Calculated properties

## NbOsAs (space group F-43m)
PBEsol results
Voigt–Reuss–Hill shear modulus: 73.70 GPa
VRH-averaged elastic modulus E: 198.4 GPa
elastic constant C11: 293.8 GPa
elastic constant C12: 175.6 GPa
elastic constant C44: 85.45 GPa

## BiBr₆Li₂Tl (space group R3̄, #148)
PET-OMat-S (machine-learned potential) results
Voigt–Reuss–Hill shear modulus: 6.15 GPa
VRH-averaged elastic modulus E: 15.88 GPa
elastic constant C11: 26.02 GPa
elastic constant C12: 9.19 GPa
elastic constant C13: 7.00 GPa
elastic constant C33: 17.96 GPa

## Cu₂LaLuO₂Te₂ (space group P4mm, #99)
MACE-MPA-0 (machine-learned potential) results
Voigt–Reuss–Hill shear modulus: 15.82 GPa
VRH-averaged elastic modulus E: 44.15 GPa
elastic constant C11: 134.6 GPa
elastic constant C12: 37.42 GPa
elastic constant C13: 49.83 GPa
elastic constant C33: 93.02 GPa

## MgPb₂Se₄Sn (space group P2/m, #10)
MACE-MPA-0 (machine-learned potential) results
Voigt–Reuss–Hill shear modulus: 20.35 GPa
VRH-averaged elastic modulus E: 53.58 GPa
Poisson's ratio (Hill): 0.316
polycrystalline P-wave velocity: 3.381 km/s
aggregate shear-wave velocity VS: 1.752 km/s
θD^el: 193.8 K

## Ga₂In₂SSe₃ (space group Pm, #6)
rVV10 results
Voigt–Reuss–Hill shear modulus: 15.73 GPa
VRH-averaged elastic modulus E: 40.00 GPa
Poisson's ratio (Hill): 0.271

## Br₂ClCs₃ (space group Cmcm, #63)
PET-OMAD-S (machine-learned potential) results
Voigt–Reuss–Hill shear modulus: 4.88 GPa
VRH-averaged elastic modulus E: 12.95 GPa
highest Gamma-point phonon wavenumber of the calculated cell: 108.6 cm-1
ΔE_mix vs. P63/mmc CsCl and P63/mmc CsBr: 2.767 meV atom⁻¹
Poisson's ratio (Hill): 0.328
polycrystalline P-wave velocity: 2.265 km/s

## FeNiPd (space group I4mm, #107)
MACE-MPA-0 (machine-learned potential) results
Voigt–Reuss–Hill shear modulus: 68.33 GPa
VRH-averaged elastic modulus E: 180.7 GPa
elastic constant C11: 263.7 GPa
elastic constant C12: 76.78 GPa
elastic constant C13: 154.7 GPa
elastic constant C33: 236.5 GPa

## Ni6Ge2Si (space group P-62m)
MACE-MPA-0 (machine-learned potential) results
Voigt–Reuss–Hill shear modulus: 64.38 GPa
VRH-averaged elastic modulus E: 172.6 GPa
elastic constant C11: 286.6 GPa
elastic constant C12: 146.4 GPa
elastic constant C13: 155.4 GPa
elastic constant C33: 183.6 GPa